Simulation summary

crystal  case  method  remark  quadrupole coupling C_Q of ⁶⁷Zn [MHz]  field-gradient asymmetry η
amorphous InGaZnO₄ with a low mass density of 5.53 g cm⁻³  Zn atom (bonded to 4 O; 2.99 Å from the defect) at an O vacancy holding one H (charge +1; as H on metal; the missing O was bonded to 2 In and 1 Zn; nearest metals In at 1.9 Å, In at 2.0 Å, In at 3.2 Å, Zn at 3.4 Å and In at 3.4 Å)  r2SCAN  such values missed their lab check; a learned potential made the glass; includes a lasting rearrangement of the glass  -13.1  0.60